{"formula": "2H-SiC", "case": "started as wurtzite", "xc": "DFT-r2SCAN", "calculated electronic band gap [eV]": 2.7, "expt.": "band gap = 3.2 eV (2H)"}
{"formula": "CoMoSi2", "sg": "P4/mmm", "xc": "DFT-PBE", "calculated electronic band gap [eV]": 0.0}
{"formula": "TiVO3", "sg": "R3c", "case": "at 5 GPa", "xc": "revPBE", "calculated electronic band gap [eV]": 0.0}
{"formula": "CrBaSb2", "sg": "I4/mmm", "case": "at 3 GPa", "xc": "WC", "calculated electronic band gap [eV]": 0.0}
{"formula": "HfSnO4", "sg": "Cmmm", "case": "+2% uniaxial strain along [100]", "xc": "GW (G0W0@PBE)", "calculated electronic band gap [eV]": 3.5}
{"formula": "GeSb2STe3", "case": "isolated sheet, +1.5% uniaxial strain in its plane, at right angles to a shortest lattice vector", "xc": "HSE03", "calculated electronic band gap [eV]": 0.5}
{"formula": "tetragonal TiBaO3", "xc": "DFT-PBEsol", "calculated electronic band gap [eV]": 1.8, "expt.": "band gap = 3.3 eV (perovskite, approximate)"}
{"formula": "PtNiAsI", "sg": "P3m1", "xc": "DFT-r2SCAN", "calculated electronic band gap [eV]": 0.0}